Computed values

- C1 Mn1 Sc2 Zn1 (P4/mmm, No. 123): r2SCAN meta-GGA unscreened free-carrier plasma energy ħω_p 3.45 eV, lowest bare plasma energy over all polarisations 3.33 eV, lowest-energy plasmon 14.30 eV, solar energy absorption of an opaque layer 52 %, visible transmittance T_vis at a film thickness of 10 nm 30 %, width of the hyperbolic frequency range 0.00 eV
- Ag8 Al1 Ca3 (R3m, No. 160): r2SCAN meta-GGA unscreened free-carrier plasma energy ħω_p 3.87 eV, lowest bare plasma energy over all polarisations 3.50 eV, lowest-energy plasmon 9.22 eV, plasmonic quality factor −ε1/ε2 at 633 nm 1.4, solar energy absorption of an opaque layer 25 %, visible transmittance T_vis at a film thickness of 10 nm 40 %
- Ga4 In7 (P-6m2, No. 187): r2SCAN meta-GGA unscreened free-carrier plasma energy ħω_p 6.15 eV, lowest bare plasma energy over all polarisations 6.07 eV, lowest-energy plasmon 11.77 eV, plasmonic quality factor −ε1/ε2 at 633 nm 1.7, solar energy absorption of an opaque layer 13 %, visible transmittance T_vis at a film thickness of 10 nm 13 %
- La1 Ni1 Pd1 Zn1 (R3m, No. 160): r2SCAN meta-GGA unscreened free-carrier plasma energy ħω_p 4.19 eV, lowest bare plasma energy over all polarisations 3.11 eV, lowest-energy plasmon 8.64 eV, plasmonic quality factor −ε1/ε2 at 633 nm 0.24, solar energy absorption of an opaque layer 39 %, visible transmittance T_vis at a film thickness of 10 nm 25 %